Computed values

formula  symmetry  theory  Cu 3d PDOS per atom integrated over occupied states  normalized first moment of the occupied Cu 3d projected density of states about EF [eV]  In 5s PDOS per atom integrated over occupied states  normalized first moment of the occupied In 5s projected density of states about EF [eV]  In 5p PDOS per atom integrated over occupied states  normalized first moment of the occupied In 5p projected density of states about EF [eV]
Eu2RhCuIn4  Amm2  DFT (r2SCAN)  9.7  -3.26  1.1  -5.84  2.0  -2.68